DFT results

Compound; Space group; Theory; Percent change of axes for 1 percent of volume (a); Percent change of axes for 1 percent of volume (c)
BaNiTeO₆; P312; r²SCAN+U; 0.24; 0.53